First-principles data

Compound, Space group, Functional, DOS within ~0.4 eV of EF [states/eV per atom]
Zr2GaN, C2/m, LDA (VWN), 0.387